Computed values

When an O atom (bonded to 1 In and 2 Zn; 3.51 Å from the defect) at an O vacancy (charge +2; the missing O was bonded to 2 In and 1 Zn; nearest metals Zn at 2.4 Å, Zn at 2.8 Å, In at 2.9 Å, Ga at 3.9 Å and Zn at 4.0 Å) in underdense amorphous InGaZnO4 of density 4.75 g/cm³ is calculated with HSE06 on r2SCAN geometries (remark: such values missed their lab check; a learned potential made the glass; includes a lasting rearrangement of the glass), the ¹⁷O C_Q is 4.97 MHz.

We ran r2SCAN ΔSCF on r2SCAN+rVV10 geometries on a surface Ru atom (bonded to 9 Ru, and to F of the adsorbate; level with the adsorbate-free surface's top heavy atom) beside adsorbed atomic F on Ru(0001), with a full layer of H in fcc hollows (coverage 0.99 per nm²) (remark: its lab check passed, but had no case like this; at best metastable, as a reacted form is lower) and found that its BE(Ru 3d5/2) relative to the Fermi edge with single-line experimental calibration is 280.27 eV, its Ru 3d5/2 BE shift from the substrate signal is 0.27 eV, its Ru 3d5/2 initial-state shift vs. the substrate line is 0.38 eV and its final-state component of the Ru 3d5/2 CLS (referenced to the substrate line) is -0.11 eV.

We ran rev-vdW-DF2//r2SCAN+rVV10 on monolayer H-terminated Si(110) (one H per top Si atom) after adsorbing 4.8 HCl molecules per nm² (periodic surface cell, 1.25 nm² in area) (remark: a rebuilt layer, which a real surface needn't reach; r2SCAN+rVV10 missed its lab check on level shifts) and found that its change in vacuum level on surface modification, aligned to the potential in the slab interior is 0.79 eV.

We ran PBEsol (partly with r2SCAN force constants) + T-matrix and Boltzmann transport on interstitial chlorine in carbon [Fd-3m] (charge state +1, free-carrier scattering neglected, defect concentration 1 × 10²⁰ cm⁻³) (remark: the same calculation in r2SCAN missed its lab check on dopants that give free carriers; from a small supercell, whose images affect the defect strongly) and found that its mean defect scattering rate of 4 THz phonons is 3.3 ns⁻¹, its mean defect scattering rate of 6 THz phonons is 330 ns⁻¹, its mean defect scattering rate of 8 THz phonons is 39 ns⁻¹, its mean defect scattering rate of 12 THz phonons is 200 ns⁻¹, its mean defect scattering rate of 16 THz phonons is 150 ns⁻¹ and its mean defect scattering rate of 24 THz phonons is 160 ns⁻¹.